Compound; Case; Theory; Remark; Result
*CHCHCHCHCO → *CCHCHCHCO + *H over Rh(111); -; r²SCAN+rVV10//rev-vdW-DF2; "not checked against measurements; the slab's lower magnetic state isn't used"; reaction energy (each species adsorbed separately) -0.09 eV
Mo(110) with its terrace covered by 0.9 Cl per nm²; etch step *MoCl3 + *Cl → MoCl4(g) (the Mo is an adatom, and takes Cl from the terrace), 1.12 nm² surface cell; rev-vdW-DF2//r²SCAN+rVV10; "not checked against measurements; the initial surface has a lower form; the open-shell product is less sure"; reaction energy (to the separated products) 5.91 eV